First-principles data

amorphous Ga-Zn-O with Ga:Zn = 1:1, O atom (bonded to 4 Zn; 3.75 Å from the defect) at an O vacancy (charge +2; the missing O was bonded to 1 Ga and 3 Zn; nearest metals Ga at 2.1 Å, Zn at 2.2 Å, Zn at 2.3 Å, Zn at 2.4 Å and Zn at 3.7 Å); r²SCAN (remark: such values missed their lab check; a learned potential made the glass; the sign means little, as η is near 1); ¹⁷O quadrupolar coupling constant C_Q 2.33 MHz; quadrupole asymmetry parameter η 0.90